When BSi3Ta5 (P6_3/mcm) is calculated with GGA-PBE, the mean atomic volume is 14.8 Å^3/atom.
We ran r2SCAN+rVV10 on CaIrSi (P4/nmm) and found that its total magnetic moment per atom is 0.00 μB per atom.
We ran r²SCAN on (C6H2O2Cl2)(Br2) (P-1) and found that its mean atomic volume is 18.6 Å^3/atom.
When Ca2MgSi2O7 (P-421m) is measured, the formation enthalpy is -926.2 kcal/mol (akermanite, 298 K). When melilite-type dicalcium magnesium disilicate is calculated with HSE, the formation energy per atom is -3.08 eV per atom.
When CdCs2F4 (I4/mmm) is calculated with derived from the RPA on the volume (on PBEsol's orbitals), the density (RPA) is 5.13 g/cm^3.
When BaNbO6SrY (F-43m) is calculated with r²SCAN, the theoretical density is 5.63 g/cm^3, the energy above the convex hull of competing phases is 37 meV/atom and the E_coh is 6.50 eV per atom.
We ran r²SCAN on CdEuGeLi (F-43m) and found that its theoretical density is 6.61 g/cm^3, its E_coh is 2.43 eV per atom and its N(EF) is 0.447 per eV per atom.
We ran r2SCAN+rVV10 on fergusonite LuNbO4 (C2/c) and found that its theoretical density is 7.83 g/cm^3, its energy above the convex hull of competing phases is -111 meV/atom and its E_coh is 7.28 eV per atom.